{"compound": "amorphous SiO2 surface at a coverage of 4.1 OH per nm²", "system": "surface Si atom (bonded to 4 O, and to O of the adsorbate; 1.5 Å below the adsorbate-free surface's top heavy atom) beside intact adsorbed Hf(OMe)4, surface coverage 0.69 nm⁻²", "method": "r2SCAN+rVV10", "remark": "one small patch, and a learned potential made the glass; the surface is metastable, as it has a lower form", "minimum Si–O bond length [Å]": 1.65, "maximum bond distance r_max(Si–O) [Å]": 1.73, "interatomic distance of the Si-O bond (substrate to adsorbate) [Å]": 1.88}